First-principles data

compound & space group & case & theory & remark & result \\
\hline
delta′-niobium mononitride & - & geometry optimized at the r²SCAN level & PBEsol + Boltzmann transport with a constant mean free path & not checked against measurements & three-axis average of the transverse orbital MR at a field-mean free path product of 100 T nm 0.29 %; three-axis average of the transverse orbital MR at a field-mean free path product of 1000 T nm 19 %; longitudinal orbital MR ratio [ρ(B) − ρ(0)]/ρ(0) at Bℓ = 100 T nm, three-axis mean 0.021 %; longitudinal orbital MR ratio [ρ(B) − ρ(0)]/ρ(0) at Bℓ = 1000 T nm, three-axis mean 0.92 % \\
H–Si(111) (one Si–H bond per surface Si) & - & band of the umbrella of CH3 bonded to C (3 modes per cell) at the reacting site after the step Si-H* + Hf(NEtMe)4 → Si-Hf(NEtMe)3* + HNEtMe, slab model with a cell area of 1.2 nm² & r2SCAN+rVV10 & the product may have lower forms & lowest harmonic frequency in the band 1379 cm^-1; harmonic wavenumber of the highest mode in the band 1384 cm^-1 \\
metallic rhodium (Rh) & Fm$\bar{3}$m, No. 225 & [111] tensile test at a constant confining pressure of 8 GPa, other stresses relaxed, stress and strain measured from the hydrostatically compressed state & GGA-PBEsol & past the first instability in r2SCAN & tensile stress (true) at 10% extension 39.1 GPa; tensile stress (true) at 12.5% extension 43.6 GPa; tensile stress (true) at 15% extension 46.7 GPa; tensile stress (true) at 17.5% extension 48.7 GPa; tensile stress (true) at 20% extension 49.8 GPa; tensile stress (true) at 22.5% extension 50.1 GPa \\
otherwise H-terminated 4H-SiC(000$\bar{1}$) with bilayer steps & - & reaction SiH2(g) → SiH2* (addition to dangling bonds; the Si atom bridges the two sites) at two neighbouring atoms of a step's edge (bare Si and bare Si), 2.62 nm² simulation cell & r2SCAN+rVV10 & the saddle may be that of another motion & Si-Si distance at the transition state (a bond that the reaction forms, shorter of two) 2.36 Å; Si-Si distance at the transition state (a bond that the reaction forms, longer of two) 3.89 Å; lower bound on the imaginary frequency of the transition state 118 cm^-1 \\
Si$_{0.5}$Ge$_{0.5}$(100)-(2×1):H (one H bonded to each dimer atom) & - & band of the rock of CH3 bonded to N (the 3rd highest in wavenumber of 3 such; 6 modes per cell) at the reacting site after the step Si-H* + Hf(NMe2)4 → Si-Hf(NMe2)3* + HNMe2, slab model with a cell area of 1.2 nm² & r2SCAN+rVV10 & one random arrangement of the alloy; the product may have lower forms & intensity-weighted average harmonic wavenumber 1082 cm^-1; harmonic vibrational frequency upon H-to-D isotopic substitution 833 cm^-1 \\
anatase cell of 16 TiO$_2$ units with nitrogen replacing 1 of the oxygen atoms and 1 H in the interstices & - & unstressed, most stable arrangement identified, Pm space group & r2SCAN+rVV10 & not checked against measurements & average Ti bond length 1.948 Å; shortest bond distance involving titanium 1.885 Å; effective coordination number of Ti 5.9; largest deviation of Ti from its ideal lattice site 0.04 Å; largest deviation of O from its ideal lattice site 0.14 Å; largest deviation of N from its ideal lattice site 0.37 Å \\
bare amorphous InGaZnO$_4$ substrate & - & surface Ga atom (bonded to 3 O, and to F of the adsorbate; 1.6 Å below the adsorbate-free surface's top heavy atom) beside reacted F2 (split into F (on Ga and Zn) and F (on Zn)), surface concentration Γ = 0.86 nm⁻² & HSE06 ΔSCF on r2SCAN+rVV10 geometries & its lab check passed, but had no case like this; one small patch, and a learned potential made the glass; its calibration, in a metal, may not carry over; other products may be lower & Ga 2p3/2 core-level binding energy (CLBE, from the surface's pre-adsorption vacuum level, aligned to one measured peak) 1123.17 eV \\
O$_2$ as a molecular interstitial in an amorphous oxide with cation composition In:Ga = 1:2 & - & at the edge of a void, where it stays an S = 1 O$_2$ molecule at net charge 0, neither O attached to a metal atom & HSE06 (relaxed in HSE06) & a learned potential made the glass; not checked against measurements, and a related check on crystals missed; one site in one model; includes a lasting rearrangement of the glass & effective correlation energy U 0.23 eV \\
W & Im-3m & slip by 1/2[1-11] on (110), under 2% tensile biaxial strain in the plane & r²SCAN & - & modulus of the Burgers vector for this slip 2.799 Å \\
gaseous Te(iPr)2 & - & name: diisopropyltellurium & PBE0-D3(BJ)//ωB97X-D3(BJ) & not checked against measurements; the ion is at best metastable & EA_ad (anion is a loosely bound fragment complex) -0.04 eV; VDE (fragmented anion, loosely held together) 1.82 eV \\
Si3Ge (P-4m2) with As on 4.17% of the Si sites (1.5×10²¹ cm⁻³) & - & ordered alloy, periodic array of neutral dopants, site beside 2 Si and 2 Ge, at the undoped r2SCAN lattice, a competing form, moved to the site beside 4 Si, site symmetry -42m & r²SCAN & not checked against measurements & energy relative to the preferred form with site symmetry mm2 0.06 eV; ⟨d$_{NN}$⟩ around As 2.430 Å; deviation of the arsenic position from the ideal site 0.00 Å \\
native-oxide model for ruthenium consisting of a disordered RuO$_2$ layer on Ru(0001) with 3.8 OH per square nanometre & - & reaction O-H* + Ru(tmm)(CO)3 → O-Ru(CO)3(tmm·H)* (Ru(tmm)(CO)3 = tricarbonyl(trimethylenemethane)ruthenium) at a full inhibitor layer of bis(dimethylamino)dimethylsilane (bound by SiMe2(NMe2)2 + H* → SiC4H12N* + C2H7N; 1.9 per nm²), surface cell area 1.57 nm², p = 10 Pa & transition-state theory on optB88-vdW//r2SCAN+rVV10 & not checked against measurements; from a constrained structure, not a true saddle; its electronic state is in doubt; one patch of a glass that a learned potential made; the true top may be higher; with estimated vibrations & Arrhenius activation energy for reaction from the adsorbed state (250 °C) 1.62 eV; log10 of the rate constant from the adsorbed state in s⁻¹ at 250 °C -3.2; log10 of the site-normalised forward rate (s⁻¹) at 250 °C, reverse step neglected -10.6 \\
amorphous phase of In-Ga-Zn-O with 2:1:3 cation stoichiometry & - & O atom (neighbours In at 2.00 Å (which has 6 O), In at 2.09 Å (5 O), In at 2.10 Å (6 O); 3.38 Å from the defect) at an O vacancy holding one H (charge +1; as H on metal; the missing O was bonded to 2 In and 2 Zn; nearest metals In at 1.9 Å, Zn at 1.9 Å, In at 2.4 Å, Zn at 2.4 Å and Zn at 3.7 Å) & r²SCAN & such values missed their lab check; a learned potential made the glass & ¹⁷O NMR quadrupolar coupling parameter C_Q 5.04 MHz; EFG tensor asymmetry 0.32 \\
bare RuAl (110) substrate & - & N atom (bonded to N and O) of intact adsorbed N2O, surface concentration Γ = 1.00 nm⁻² & r2SCAN+rVV10 & at best metastable, as a reacted form is lower & bonded N–N distance 1.21 Å; bond length d(N-O) 1.35 Å; height z (z = 0 at the top heavy atom of the adsorbate-free surface) 2.7 Å \\
α-cristobalite SiO2(101) with 4.9 single silanols per nm² & - & band of the bend of OH bonded to Si (mixed with the bend of CH bonded to two C and Ru; 2 modes per cell) at the reacting site after the step O-H* + Ru(EtCp)(dmpd) → O-Ru(EtCp)* + Hdmpd (dmpd = 2,4-dimethylpentadienyl), 1.6 nm² cell & GGA-PBEsol & not checked against measurements; the product may have lower forms; rough, from few k-points & in-plane infrared intensity I$_x$ + I$_y$ per cell 21 km/mol \\
hydroxylated wurtzite ZnO(0001) surface with 5.6 OH per nm² in bridge sites & - & surface O atom (bonded to 2 H and Zn; donating 2 H bonds to O; 0.6 Å above the adsorbate-free surface's top heavy atom) beside intact adsorbed MoO2Cl2, surface concentration Γ = 0.92 nm⁻² & HSE06 ΔSCF on r2SCAN+rVV10 geometries & its lab check passed, but had no case like this; the slab has an unscreened polarization field; partly dissociated, with a bond stretched by over 18%; the slab's own field lowers the top's lines by roughly 0.2 eV against the substrate's; a bond of the surface opens & O 1s core-level binding energy (CLBE, from the surface's pre-adsorption vacuum level, aligned to one measured peak) 536.06 eV; oxygen 1s core-electron binding energy shift (ΔCEBE) from the same level in the substrate 2.94 eV \\
the 180° domain wall on (11-20) in wurtzite GaP & - & the armchair inversion boundary, at -3% biaxial strain across the polar axis & HSE06 on r2SCAN+rVV10 geometries & not checked against measurements & domain wall energy 339.1 mJ/m²; ΔE‡ for a one-step displacement of the whole domain wall, per wall area 344.7 mJ/m² \\
rhombohedral bismuth(III) telluride & - & $\mathrm{B_{i}}$ & r2SCAN+rVV10 with HSE06 band edges & a lower state may be missing; spin-orbit coupling matters here, and is left out; this method missed its lab check & E(3+/+) - E$_{VBM}$ 0.47 eV; E$_{CBM}$ - E(3+/+) 0.38 eV \\
m-hafnium dioxide & - & $\mathrm{W_{Hf}}$, charge state +2, free-carrier scattering neglected, defect concentration 1 × 10²⁰ cm⁻³, directionally averaged & PBEsol (partly with r2SCAN force constants) + T-matrix and Boltzmann transport & the same calculation in r2SCAN missed its lab check on dopants that give free carriers; the defect's scattering is probably a little low; the change in the bonds probably reaches beyond the atoms calculated; the host's anharmonic force constants fit less well than usual & k$_L$ (T = 300 K, boundary scattering length 20 nm) 5.00 W/(m·K); k$_L$ (T = 300 K, boundary scattering length 100 nm) 7.78 W/(m·K); k$_L$ (T = 300 K, boundary scattering length 1000 nm) 10.8 W/(m·K) \\
the gas-phase dissociative ionization e⁻ + HNEt2 → CH3CH2NHCH2CH2⁺ (rearranged) + H + 2 e⁻ & - & parent molecule: diethylamine & PBE0-D3(BJ)//ωB97X-D3(BJ) & - & thermodynamic threshold (T = 0 K) 8.95 eV \\
V_O in a-In$_2$O$_3$ & - & mean value over the sites & DD-PBE0 & a learned potential made the glass; not checked against measurements; leaves out sites that trap nothing, so probably too deep for the whole film; some of its traps are shallow in r2SCAN, and may ionise in a larger cell & E$_{CBM}$ - E(2+/0) -0.28 eV; trap depth below E$_C$ of the (+2/0) level, after any downhill migration hop in each charge state -0.51 eV; ε(+2/0) referenced downward from E$_{CBM}$, both charge states constrained to one site -0.18 eV \\
gallium(III) arsenide (GaAs) & F$\bar{4}$3m, No. 216 & [111] tensile deformation with full transverse and shear relaxation & r²SCAN & - & lateral strain in the [1$\bar{1}$0] direction at 15% elongation -1.3 %; lateral strain in the [1$\bar{1}$0] direction at 17.5% elongation -1.3 % \\
SiCl4 adsorbed on bare In0.5Ga0.5As(110) & - & coverage 0.69 per nm², intact & r2SCAN+rVV10 & the alloy is an ordered stand-in; at best metastable, as a reacted form is lower in r2SCAN+rVV10 & sum of the net atomic Bader charges over the adsorbate -0.02 e; vacuum energy level shift on adsorption -0.30 eV \\
neutral Be atom interacting with a neutral N atom in vacuum & - & lowest potential curve found, separated-atom asymptote set to zero & scalar-relativistic MP2 & not checked against measurements & interatomic potential at 0.25 Å 470.6 eV; interatomic potential at 0.3 Å 312.0 eV; interatomic potential at 0.35 Å 215.2 eV; interatomic potential at 0.4 Å 154.1 eV; interatomic potential at 0.45 Å 114.2 eV; interatomic potential at 0.5 Å 87.29 eV \\